When a free-standing (-111) film of 6 cation layers cut from monoclinic (P21/c) Hf0.5Zr0.5O2 (Hf and Zr in alternate planes, bare, doped with 2 Nd for Hf and 1 O vacancy per 44 Å² cell, dopants in the second cation layer) is calculated with r²SCAN+rVV10 (remark: this method missed its lab check; includes a move of the O vacancy to the surface), the segregation energy from the film's middle (negative if favorable) is -0.462 eV per Nd.